Simulation summary

According to rSCAN, CaLiP (P-62m) has a calculated E_gap of 1.74 eV.